First-principles data

zinc-blende indium phosphide (F$\bar{4}$3m), interstitial Al, net charge +3 e
functional: DFT-HSE06
d_Al–P (4 nearest P): 2.43 Å
stretching force constant between aluminum and each of its 4 nearest phosphorus atoms: 3.4 eV/Å²
d_Al–In (6 nearest In): 3.14 Å
stretching force constant between aluminum and each of its 6 nearest indium atoms: 2.0 eV/Å²